Calculated properties

TPSS gives HfMnCoRh [F-43m] a total magnetic moment per atom of 1.3 μB/atom.
LDA predicts that FeNi7 [P-6m2] has a total magnetic moment per atom of 0.9 μB/atom.